First-principles data

clean (110) surface of tungsten, reaction Mo(NtBu)2(NMe2)2 → Mo(NtBu)2(NMe2)* + NMe2* (Mo(NtBu)2(NMe2)2 = bis(tert-butylimido)bis(dimethylamido)molybdenum) at a full inhibitor layer of butanethiol (bound by BuSH → C4H9* + S* + ½ H2; 2.7 per nm²), 1.48 nm² supercell, gas pressure 10 Pa by transition-state theory on rev-vdW-DF2//r2SCAN+rVV10 (remark: not checked against measurements; an unconfirmed saddle; the inhibitors move aside, over an unknown barrier; with estimated vibrations) → Arrhenius activation energy of the reaction from the adsorbed state (250 °C) 1.62 eV, log10 of the rate constant of the reaction from the adsorbed state in s⁻¹ (250 °C) -6.3, log10 of the reverse rate constant in s⁻¹ (250 °C) 5.4, log10 of the forward rate per site in s⁻¹, ignoring the reverse reaction (250 °C) -15.9
clean (0001) surface of ruthenium, reaction HfCp(NMe2)3 → C11H22HfN3* + H* (by C-H scission; HfCp(NMe2)3 = (cyclopentadienyl)tris(dimethylamido)hafnium) at a full inhibitor layer of isopropanol (bound by iPrOH → C3H7O* + ½ H2; 3.8 per nm²), 1.57 nm² supercell, gas pressure 10 Pa by transition-state theory on rev-vdW-DF2//r2SCAN+rVV10 (remark: not checked against measurements; the inhibitors move aside, over an unknown barrier; with estimated vibrations) → Arrhenius activation energy of the reaction from the adsorbed state (250 °C) 1.15 eV, log10 of the rate constant of the reaction from the adsorbed state in s⁻¹ (250 °C) -2.8, log10 of the reverse rate constant in s⁻¹ (250 °C) 6.7, log10 of the reaction probability per collision (250 °C) -17.7
clean (111) surface of copper, reaction Ru(tmm)(CO)3 → Ru(tmm)(CO)2* + CO* (Ru(tmm)(CO)3 = tricarbonyl(trimethylenemethane)ruthenium) at a full inhibitor layer of 1,3-dimethylimidazol-2-ylidene (bound by IMe → C5H7N2* + ½ H2; 3.4 per nm²), less one molecule per cell,, 1.48 nm² supercell, gas pressure 10 Pa by transition-state theory on rev-vdW-DF2//r2SCAN+rVV10 (remark: not checked against measurements; the inhibitors move aside, over an unknown barrier; with estimated vibrations) → Arrhenius activation energy of the reaction from the adsorbed state (250 °C) 1.22 eV, log10 of the rate constant of the reaction from the adsorbed state in s⁻¹ (250 °C) 1.3, log10 of the reverse rate constant in s⁻¹ (250 °C) 7.1, log10 of the forward rate per site in s⁻¹, ignoring the reverse reaction (250 °C) -9.2
amorphous HfO2 with 6.7 OH per 100 Å² of surface, reaction [C3H7O]* + HfCp(NMe2)3 → NMe2* + [C3H7O]Hf(C5H5)(NMe2)2 (HfCp(NMe2)3 = (cyclopentadienyl)tris(dimethylamido)hafnium) at a full inhibitor layer of isopropanol (bound by iPrOH + OH* → C3H7O* + H2O; 5.0 per nm²), 1.19 nm² supercell, gas pressure 10 Pa by transition-state theory on HSE06-D3(BJ)//r2SCAN+rVV10 (remark: not checked against measurements; from a constrained structure, not a true saddle; one patch of a glass that a learned potential made; with estimated vibrations) → Arrhenius activation energy of the reaction from the adsorbed state (250 °C) 5.09 eV, log10 of the rate constant of the reaction from the adsorbed state in s⁻¹ (250 °C) -40.9, log10 of the reaction probability per collision (250 °C) -53.3
Cu2O(100) with 5.6 bridging OH/nm² (model of native copper oxide), reaction O-H* + HfCp(NMe2)3 → O-Hf(C5H5)(NMe2)2* + HNMe2 (HfCp(NMe2)3 = (cyclopentadienyl)tris(dimethylamido)hafnium), 1.43 nm² supercell, gas pressure 10 Pa by transition-state theory on r2SCAN+rVV10 (remark: this method missed its lab check on sticking probabilities) → Arrhenius activation energy of the reaction from the adsorbed state (250 °C) 0.10 eV, log10 of the prefactor of the reaction from the adsorbed state in s⁻¹ (250 °C) 11.6, log10 of the rate constant of the reaction from the adsorbed state in s⁻¹ (250 °C) 10.6, log10 of the reverse rate constant in s⁻¹ (250 °C) 6.3, log10 of the reaction probability per collision (250 °C) 0.0
model SiOCH: methylated a-SiO2, 2.8 Si-CH3 nm⁻², 1.4 OH nm⁻², reaction O-H* + TiBr4 → O-TiBr3* + HBr at a full inhibitor layer of (dimethylamino)trimethylsilane (bound by SiMe3(NMe2) + H* → SiC3H9* + C2H7N; 0.7 per nm²), 1.45 nm² supercell, gas pressure 10 Pa by transition-state theory on rev-vdW-DF2//r2SCAN+rVV10 (remark: not checked against measurements; one patch of a glass that a learned potential made; the slab may have a lower form; with estimated vibrations) → Arrhenius activation energy of the reaction from the adsorbed state (400 °C) 0.91 eV, log10 of the rate constant of the reaction from the adsorbed state in s⁻¹ (400 °C) 6.3, log10 of the reverse rate constant in s⁻¹ (400 °C) 8.5, Arrhenius activation energy of desorption of the gaseous product (400 °C) 0.25 eV, log10 of the rate constant of desorption of the gaseous product in s⁻¹ (400 °C) 11.8, log10 of the reaction probability per collision (400 °C) -8.1
clean TiN (100) facet, reaction [C6H18NSi2]* + MoO2Cl2 → Cl* + [C6H18NSi2]MoO2Cl* at a full inhibitor layer of hexamethyldisilazane (bound by SiMe3(NHSiMe3) → Si2C6H18N* + ½ H2; 1.7 per nm²), 1.78 nm² supercell, gas pressure 10 Pa by transition-state theory on rev-vdW-DF2//r2SCAN+rVV10 (remark: not checked against measurements; a lower path may exist; from a constrained structure, not a true saddle; its electronic state is in doubt; the top may be a constrained point on the way into the layer; with estimated vibrations) → Arrhenius activation energy of the reaction from the adsorbed state (400 °C) 3.03 eV, log10 of the rate constant of the reaction from the adsorbed state in s⁻¹ (400 °C) -9.1, log10 of the reaction probability per collision (400 °C) -6.2
amorphous Al2O3 with 7.2 OH per 100 Å² of surface, reaction O-H* + MoCl5 → O-MoCl4* + HCl at a full inhibitor layer of iodoethane (bound by EtI + H* → C2H5* + HI; 4.5 per nm²), less one molecule per cell,, 1.11 nm² supercell, gas pressure 10 Pa by transition-state theory on HSE06-D3(BJ)//r2SCAN+rVV10 (remark: not checked against measurements; one patch of a glass that a learned potential made; the slab has a lower form; with estimated vibrations) → Arrhenius activation energy of the reaction from the adsorbed state (400 °C) 0.53 eV, log10 of the rate constant of the reaction from the adsorbed state in s⁻¹ (400 °C) 7.6, log10 of the reverse rate constant in s⁻¹ (400 °C) 6.8, log10 of the reaction probability per collision (400 °C) -3.7
clean (110) surface of molybdenum, reaction Mo(cht)(CO)3 → Mo(cht)(CO)2* + CO* (Mo(cht)(CO)3 = tricarbonyl(cycloheptatriene)molybdenum) at a full inhibitor layer of pyridine (bound by pyridine → C5H4N* + ½ H2; 4.6 per nm²), less one molecule per cell,, 1.54 nm² supercell, gas pressure 10 Pa by transition-state theory on optB88-vdW//r2SCAN+rVV10 (remark: not checked against measurements; from a constrained structure, not a true saddle; the inhibitors move aside, over an unknown barrier; the top may be a constrained point on the way into the layer; with estimated vibrations) → Arrhenius activation energy of the reaction from the adsorbed state (250 °C) 1.55 eV, log10 of the rate constant of the reaction from the adsorbed state in s⁻¹ (250 °C) -4.2, log10 of the reaction probability per collision (250 °C) -14.4
amorphous Si3N4 with 4.3×10¹⁴ cm⁻² NH2 and 4.3×10¹⁴ cm⁻² NH, reaction N-H* + MoOF4 → N-MoOF3* + HF at a full inhibitor layer of acetic acid (bound by AcOH + NH2* → C2H3O2* + NH3; 4.3 per nm²), 1.16 nm² supercell, gas pressure 10 Pa by transition-state theory on HSE06-D3(BJ)//r2SCAN+rVV10 (remark: not checked against measurements; a structure isn't fully relaxed; from a constrained structure, not a true saddle; its edge-sharing tetrahedra may be unusually reactive; one patch of a glass that a learned potential made; the slab has a lower form; with estimated vibrations) → Arrhenius activation energy of the reaction from the adsorbed state (400 °C) 1.39 eV, log10 of the rate constant of the reaction from the adsorbed state in s⁻¹ (400 °C) 2.9, log10 of the reverse rate constant in s⁻¹ (400 °C) 6.2, log10 of the reaction probability per collision (400 °C) -4.7
amorphous TiO2 with 4.1 OH per 100 Å² of surface, reaction C4H9S* + H2 → BuSH + H* at a full inhibitor layer of butanethiol (bound by BuSH + OH* → C4H9S* + H2O; 2.7 per nm²), 1.46 nm² supercell, gas pressure 10 Pa by transition-state theory on HSE06-D3(BJ)//r2SCAN+rVV10 (remark: r2SCAN+rVV10 missed its lab check on layers' densities and losses; one patch of a glass that a learned potential made) → Arrhenius activation energy of the reaction from the adsorbed state (250 °C) 0.87 eV, log10 of the rate constant of the reaction from the adsorbed state in s⁻¹ (250 °C) 1.6, log10 of the reverse rate constant in s⁻¹ (250 °C) 10.9, Arrhenius activation energy of desorption of the gaseous product (250 °C) 1.09 eV, log10 of the rate constant of desorption of the gaseous product in s⁻¹ (250 °C) 7.2, log10 of the reaction probability per collision (250 °C) -14.7
clean (0001) surface of cobalt, reaction CoCp2 → Co(C5H5)* + C5H5* (CoCp2 = bis(cyclopentadienyl)cobalt), 0.84 nm² supercell, gas pressure 10 Pa by transition-state theory on r2SCAN+rVV10 (remark: this method missed its lab check on sticking probabilities; crowded by its periodic images; from a constrained structure, not a true saddle; the adsorbed molecule has a nearly broken bond; with estimated vibrations) → Arrhenius activation energy of the reaction from the adsorbed state (250 °C) 0.77 eV, log10 of the prefactor of the reaction from the adsorbed state in s⁻¹ (250 °C) 13.0, log10 of the rate constant of the reaction from the adsorbed state in s⁻¹ (250 °C) 5.5
clean (111) surface of platinum, reaction MoCl5 → MoCl4* + Cl* at a full inhibitor layer of (dimethylamino)trimethylsilane (bound by SiMe3(NMe2) → SiC5H14N* + ½ H2; 1.8 per nm²), 1.67 nm² supercell, gas pressure 10 Pa by transition-state theory on rev-vdW-DF2//r2SCAN+rVV10 (remark: not checked against measurements; an unconfirmed saddle; its electronic state is in doubt; the inhibitors move aside, over an unknown barrier; with estimated vibrations) → Arrhenius activation energy of the reaction from the adsorbed state (400 °C) 0.24 eV, log10 of the rate constant of the reaction from the adsorbed state in s⁻¹ (400 °C) 11.4, log10 of the reverse rate constant in s⁻¹ (400 °C) 10.2, log10 of the forward rate per site in s⁻¹, ignoring the reverse reaction (400 °C) 4.1
model native oxide of Mo: a-MoO3, 4.1 OH nm⁻², reaction O-H* + HfCl4 → O-HfCl3* + HCl at a full inhibitor layer of acetic acid (bound by AcOH + OH* → C2H3O2* + H2O; 4.1 per nm²), less one molecule per cell,, 1.46 nm² supercell, gas pressure 10 Pa by transition-state theory on HSE06-D3(BJ)//r2SCAN+rVV10 (remark: not checked against measurements; a structure isn't fully relaxed; from a constrained structure, not a true saddle; one patch of a glass that a learned potential made; the reference layer relaxed to a lower form; the true top may be higher; with estimated vibrations) → Arrhenius activation energy of the reaction from the adsorbed state (250 °C) 0.36 eV, log10 of the rate constant of the reaction from the adsorbed state in s⁻¹ (250 °C) 9.6, log10 of the reaction probability per collision (250 °C) 0.0
hydroxylated monoclinic ZrO2 (-111) surface with a bridging OH density of 4.5 nm⁻², reaction O-H* + MoCl5 → O-MoCl4* + HCl, 1.33 nm² supercell, gas pressure 10 Pa by transition-state theory on rev-vdW-DF2//r2SCAN+rVV10 (remark: this method missed its lab check on sticking probabilities; a lower path may exist; includes a rearrangement of the surface; with estimated vibrations) → Arrhenius activation energy of the reaction from the adsorbed state (250 °C) 1.07 eV, log10 of the rate constant of the reaction from the adsorbed state in s⁻¹ (250 °C) 2.6